compound	system	theory	remark	electric quadrupole coupling constant C_Q of the O-17 nucleus [MHz]	electric field gradient asymmetry parameter
amorphous InGaZnO4 generated with a cooling rate of 3 K/ps	O atom (bonded to 2 In, 1 Ga and 1 Zn; 3.83 Å from the defect) at interstitial H (charge -1; as H on metal; nearest metals Zn at 1.8 Å, In at 2.0 Å, Zn at 2.1 Å, Ga at 3.1 Å and Ga at 3.4 Å)	r²SCAN	such values missed their lab check; a learned potential made the glass; usually not the lowest form at this charge; includes a lasting rearrangement of the glass; the sign means little, as η is near 1	-2.80	0.92